{"compound": "Br8CaMnSn2", "space_group": "P2/m", "method": "DFT-HSE06", "calculated band gap [eV]": 3.3}
{"compound": "C3V4", "space_group": "R-3m", "method": "DFT-r2SCAN", "states at the Fermi level per eV per atom of its element (V 3d)": 0.89, "states at the Fermi level per eV per atom of its element (C 2p)": 0.089}
{"compound": "Ga2Pd6Pt", "space_group": "Fmmm", "method": "DFT-r2SCAN", "shear modulus [GPa]": 39.8, "Young's modulus [GPa]": 111, "Poisson ratio": 0.40, "density [g/cm³]": 12.1, "hydrostatic bulk modulus [GPa]": 177, "universal anisotropy index": 3.8}
{"compound": "BaMnUO6", "space_group": "P312", "method": "r2SCAN+U", "effective density of valence states at 300 K [per cm³]": 6.9e+20, "distance to the next valence band of its spin [eV]": 0.00, "distance to the valence top of the other spin [eV]": 0.07}
{"compound": "CaIr2ScTi", "space_group": "I-4m2", "method": "DFT-r2SCAN", "nearest neighbours (Ir–Ir) [Å]": 2.57, "nearest neighbours (Sc–Ir) [Å]": 2.61, "nearest neighbours (Ti–Ir) [Å]": 2.61, "nearest neighbours (Ca–Ir) [Å]": 3.28}
{"compound": "AgBr6LiNp", "space_group": "P-31c", "method": "r2SCAN+rVV10", "net magnetic moment [μB per atom]": 0.3}
{"compound": "NbIrGa", "space_group": "P-62m", "method": "DFT-r2SCAN", "absorption of a small sphere in water (400 to 700 nm) [μm²/μm³]": 8.5, "absorption of a small sphere in water (700 to 1350 nm) [μm²/μm³]": 2.8}
{"compound": "Ag2AuBa6I3", "space_group": "C2/m", "method": "r2SCAN+rVV10", "field gradient Vzz (Ag) [×10²¹ V/m²]": -0.96, "field gradient's asymmetry (Ag)": 0.10}
{"compound": "ScHf2Fe4Ge4", "space_group": "Immm", "method": "DFT-r2SCAN", "density [g/cm³]": 8.93}
{"compound": "C13H13BrF3NO5", "space_group": "P-1", "method": "DFT-HSE06", "calculated least direct gap [eV]": 4.65, "calculated band gap with spin-orbit coupling [eV]": 4.61}
{"compound": "Mg9YZn2", "space_group": "I4_1/amd", "method": "DFT-r2SCAN", "wavelength (dip in reflectance) [nm]": 600, "reflectance (dip in reflectance) [%]": 74}
{"compound": "Cl6HfLiNa", "space_group": "P-31c", "method": "r2SCAN+rVV10", "mean electron effective mass [electron masses]": 5.90}